Calculated properties

LDA predicts that Zn₃Al(1 1 0) surface [P4/mmm, no. 123] (film thickness 7.8 Å) (remark: doubtful: it includes the strain energy of another functional's geometry) has a surface formation energy of 1.17 J/m^2.

MS1 predicts that Bi₆O₈ICl [I4/mmm, no. 139] (remark: doubtful: it includes the strain energy of another functional's geometry) has a mixing enthalpy with respect to P4/mmm Bi₃O₄I and P4/mmm Bi₃O₄Cl of 5.427 meV atom⁻¹.

PBEsol+D3 predicts that P_S in Cd₄SSe₃ [Pmm2, no. 25] (substituted fraction x = 1/4) (remark: doubtful: it includes the strain energy of another functional's geometry) has an energy of substitution of 2.43 eV.

GAM gives neutral V_Ta (8-fold site) in Ta₅Si₃N [P6₃/mcm, no. 193] (36-atom cell, chemical potentials of the pure elements) (remark: doubtful: it includes the strain energy of another functional's geometry) an energy of formation of 3.71 eV.